DFT results

Interstitial Ag in AlSb (under the most favourable growth conditions for the dopant, Δμ_Ag = 0 eV relative to the elemental phase) was studied in r²SCAN+rVV10 with HSE06 band edges (remark: a lower state may be missing; not checked against measurements), where its formation energy at the VBM for charge state +1 equals 0.51 eV. boundary diffusion of Ru along the commensurate (coincidence) Rh(111)/3C-SiC(111) interface, Si termination (commensurate 4:3 interface supercell, rotated 30°, SiC strained 0.7%/0.7%) was studied in RPBE (remark: the same calculation in r2SCAN missed its lab check; an idealized interface), where its energy barrier for migration along [-101] of the pair formed by Ru on a Rh site and a Rh vacancy equals 1.88 eV and its energy barrier for migration along [1-21] of the pair formed by Ru on a Rh site and a Rh vacancy equals 1.88 eV. Within rev-vdW-DF2, WF<sub>6</sub>* + Si(CH<sub>3</sub>)<sub>3</sub>* → WF<sub>5</sub>* + SiF(CH<sub>3</sub>)<sub>3</sub>* on W(110) (remark: this method puts whole depositions too far uphill; an adsorbed state has a lower form, perhaps behind a barrier) is found to have a reaction energy at infinite separation of the adsorbed species of -1.50 eV. K migration by the vacancy mechanism in TiSi (space group Pnma) (on Si's site, paired with a vacancy of Si, axes b < c < a, rich limits set by the pure elements or spontaneous vacancies, ignoring other compounds) was studied in RPBE on r²SCAN geometries (remark: the same calculation in r2SCAN missed its lab check; an upper bound; diffusion in real samples may be far faster), where its diffusion activation energy at the equilibrium vacancy concentration under Ti-rich conditions equals 1.71 eV and its diffusion activation energy at the equilibrium vacancy concentration under Si-rich conditions equals 3.19 eV.